First-principles data

Formula  Method  Remark  Excess energy of interstitial or interstitialcy P over the most favorable P state there [eV]
intergranular diffusion of phosphorus along the Σ5(210)[001] symmetrical tilt boundary of bcc molybdenum  RPBE  the same calculation in r2SCAN missed its lab check; may depend on the cell's width  1.07